DFT results

bare Mo(110) surface, reaction Mo(cht)(CO)3 → Mo(cht)(CO)2* + CO* (Mo(cht)(CO)3 = tricarbonyl(cycloheptatriene)molybdenum), 1.12 nm² supercell | r²SCAN+rVV10 | dTS(Mo–C) of the bond cleaved in the reaction 2.58 Å | lower limit on the imaginary-mode wavenumber at the TS 64 1/cm | ZPE correction to the transition-state energy, relative to the separated reactants -0.13 eV